Simulation summary

HfZrO4 [Pc], vacancy of O next to interstitial H, polar orthorhombic phase, Hf and Zr in alternate (001) planes, charge -2, spin 1/2, on the O site with 1 Hf and 2 Zr at a mean 2.11 Å, about C1 symmetry, nucleus: Zr with 1 H at 2.10 Å and 6 O at 2.10 to 2.75 Å, 3.17 Å from the atom with the most spin by PBEsol on HSE06 geometries → net unpaired spin inside the atomic Voronoi polyhedron 0.273 electrons
β-Si3N4 [P63/m], vacancy of Si, charge -1, spin 1/2, about C1 symmetry, nucleus: Si with 4 N at 1.69 to 1.75 Å, 1.69 Å from the atom with the most spin by PBEsol on HSE06 geometries → net unpaired spin inside the atomic Voronoi polyhedron 0.000 electrons
Si, substitutional magnesium impurity (MgSi), charge -1, spin 1/2, about C3v symmetry, nucleus: Si with 4 Si at 2.34 to 2.36 Å, 6.17 Å from the atom with the most spin, mean of 3 alike by DD-PBE0 on HSE06 geometries → net unpaired spin inside the atomic Voronoi polyhedron 0.018 electrons
GaN, substitutional titanium impurity at the gallium site (TiGa), charge 0, spin 1/2, about Cs symmetry, nucleus: Ga with 4 N at 1.94 to 1.96 Å, 3.23 Å from the atom with the most spin, mean of 2 alike by r²SCAN on HSE06 geometries → net unpaired spin inside the atomic Voronoi polyhedron 0.008 electrons
GaAs, vacancy–oxygen complex (VGa–OAs), charge -1, spin 1/2, about Cs symmetry, nucleus: As with 4 Ga at 2.45 to 2.47 Å, 4.16 Å from the atom with the most spin, mean of 2 alike, the higher in isotropic coupling's size of 2 such by r²SCAN on HSE06 geometries → net unpaired spin inside the atomic Voronoi polyhedron 0.026 electrons
diamond-cubic Ge [Fd-3m], vacancy of Ge, at the measured lattice, charge -3, spin 1/2, about C1 symmetry, nucleus: Ge with 3 Ge at 2.49 to 2.54 Å, 3.19 Å from the atom with the most spin by r²SCAN on HSE06 geometries (remark: probably depends on the cell's size; sensitive to the k-mesh) → net unpaired spin inside the atomic Voronoi polyhedron 0.113 electrons
Si2N2O [Cmc21], C on N's site next to interstitial H, charge -1, spin 1/2, about C1 symmetry, nucleus: Si with 1 O at 1.64 Å, 3 N at 1.74 to 1.84 Å and 1 H at 1.80 Å, 1.8 Å from the atom with the most spin by r²SCAN on HSE06 geometries (remark: this charge is never the stable one) → net unpaired spin inside the atomic Voronoi polyhedron 0.055 electrons
monoclinic HfO2 [P21/c], vacancy of O next to interstitial H, charge -2, spin 1/2, on the O site with 4 Hf at a mean 2.20 Å, about C1 symmetry, nucleus: Hf with 6 O at 2.06 to 2.26 Å, 3.38 Å from the atom with the most spin by PBEsol on HSE06 geometries → net unpaired spin inside the atomic Voronoi polyhedron 0.097 electrons
bixbyite In2O3 [Ia-3], vacancy of In, charge 0, spin 1/2, on the In site with 6 O at a mean 2.19 Å, about C2 symmetry, nucleus: In with 5 O at 2.05 to 2.21 Å, 3.16 Å from the atom with the most spin, mean of 2 alike by PBEsol on HSE06 geometries → net unpaired spin inside the atomic Voronoi polyhedron 0.000 electrons
4H-SiC, hydrogen–hydrogen complex (H$_{\mathrm{i}}$–H$_{\mathrm{i}}$), 4H polytype, charge -1, spin 1/2, about C1 symmetry, nucleus: Si with 1 H at 1.81 Å and 4 C at 1.89 to 1.94 Å, 3.88 Å from the atom with the most spin by DFT-HSE06 (remark: this charge is never the stable one) → net unpaired spin inside the atomic Voronoi polyhedron 0.026 electrons, spin-up minus spin-down s occupation in the atom's PAW sphere 0.007 electrons, p contribution to the site's PAW-sphere spin magnetisation 0.013 electrons, d contribution to the site's PAW-sphere spin magnetisation 0.002 electrons
AlN, substitutional carbon impurity at the aluminum site (CAl), charge 0, spin 1/2, about Cs symmetry, nucleus: Al with 4 N at 1.87 to 2.00 Å, 3.08 Å from the atom with the most spin, mean of 2 alike by DFT-HSE06 → net unpaired spin inside the atomic Voronoi polyhedron 0.014 electrons, spin-up minus spin-down s occupation in the atom's PAW sphere 0.002 electrons, p contribution to the site's PAW-sphere spin magnetisation 0.003 electrons, d contribution to the site's PAW-sphere spin magnetisation 0.002 electrons
zinc-blende Si$_{0.5}$Ge$_{0.5}$, vacancy–boron complex (VSi–BGe), an ordered alloy, charge 0, spin 1/2, about Cs symmetry, nucleus: Si with 4 Ge at 2.40 to 2.41 Å, 6.08 Å from the atom with the most spin, mean of 2 alike by PBEsol on HSE06 geometries → net unpaired spin inside the atomic Voronoi polyhedron 0.019 electrons
m-ZrO$_2$, vacancy–fluorine complex (VO–FO), charge 0, spin 1/2, on the O site with 4 Zr at a mean 2.21 Å and the O site with 3 Zr at a mean 2.09 Å, about C1 symmetry, nucleus: Zr with 5 O at 2.11 to 2.23 Å and 1 F at 2.23 Å, with the most spin by DD-PBE0 on HSE06 geometries → net unpaired spin inside the atomic Voronoi polyhedron 0.400 electrons
alpha-quartz SiO$_2$ [P3$_2$21], substitutional gallium impurity at the silicon site (GaSi), charge +1, spin 1, about C1 symmetry, nucleus: Si with 4 O at 1.58 to 1.69 Å, 1.69 Å from the atom with the most spin, the lower in isotropic coupling's size of 2 such by DD-PBE0 on HSE06 geometries (remark: HSE06, which gave the structure, may spread the hole too far) → net unpaired spin inside the atomic Voronoi polyhedron -0.014 electrons
A-type La$_2$O$_3$, native oxygen interstitial (O$_{\mathrm{i}}$), charge -1, spin 1/2, about C2h symmetry, nucleus: La with 8 O at 2.35 to 2.85 Å, 2.65 Å from the atom with the most spin, mean of 4 alike by DD-PBE0 on HSE06 geometries (remark: this charge is never the stable one) → net unpaired spin inside the atomic Voronoi polyhedron -0.004 electrons
bixbyite Y$_2$O$_3$, substitutional nitrogen impurity at the oxygen site (NO), charge +3, spin 1, about C1 symmetry, nucleus: Y with 6 O at 2.13 to 2.63 Å, 3.39 Å from the atom with the most spin by DFT-HSE06 (remark: this charge is never the stable one) → net unpaired spin inside the atomic Voronoi polyhedron 0.005 electrons, spin-up minus spin-down s occupation in the atom's PAW sphere 0.001 electrons, p contribution to the site's PAW-sphere spin magnetisation 0.004 electrons, d contribution to the site's PAW-sphere spin magnetisation 0.002 electrons, f-electron spin density integrated over the atomic PAW sphere 0.001 electrons
C [Fd-3m], F on C's site, charge -2, spin 1/2, about Cs symmetry, nucleus: C with 4 C at 1.53 to 1.55 Å, 3.7 Å from the atom with the most spin by r²SCAN on HSE06 geometries → net unpaired spin inside the atomic Voronoi polyhedron 0.005 electrons